compound & space group & case & theory & density of states within about 0.4 eV of the Fermi energy [states/eV per atom] \\
\hline
TiV2Si6 & C222, no. 21 & Nb incorporated on the vanadium sublattice, 1 of 8 replaced & r2SCAN+rVV10 & 0.339 \\
Sc5Ga2Si & Fmmm & Mg substituting for Sc (11-fold site), 1 in 20 & HISS & 0.569 \\